DFT results

Compound	System	Theory	Remark	Result
a-InGaZnO (In:Ga:Zn = 1:1:2)	O atom (neighbours Ga at 1.82 Å (which has 4 O), Zn at 1.89 Å (3 O), In at 2.11 Å (6 O)), quenched, defect-free, sample ID 4	HSE06 ΔSCF on r2SCAN geometries	not checked against measurements; a learned potential made the glass	ΔEB(O 1s) with respect to the pristine-film O average -0.17 eV
bare Ir(111) surface	O atom (in CO; bonded to C; one of 2 alike) of reacted Cr(CO)6 (split into C4CrO4 (on Ir) and 2 × CO (on Ir)), 0.98 nm⁻² coverage	PBEsol ΔSCF on r2SCAN+rVV10 geometries	not checked against measurements; other products may be lower	O 1s core-electron binding energy shift (ΔCEBE) relative to O bound to C in an isolated Cr(CO)6 molecule once the adsorbate-free substrate's work function is added -2.15 eV